First-principles data

formula, space group, functional, remark, lattice thermal conductivity along a at 300 K by the Boltzmann equation in r2SCAN+U [W/(m K)], lattice thermal conductivity along b at 300 K by the Boltzmann equation in r2SCAN+U [W/(m K)], lattice thermal conductivity along c at 300 K by the Boltzmann equation in r2SCAN+U [W/(m K)], lattice thermal conductivity in its best direction at 300 K by the Boltzmann equation in r2SCAN+U [W/(m K)], mean lattice thermal conductivity with one isotope of each element at 300 K by the Boltzmann equation in r2SCAN+U [W/(m K)]
Y2MnFeO6, P21/c, r2SCAN+U, without scattering by spins, 4.31, 3.55, 5.14, 5.24, 4.34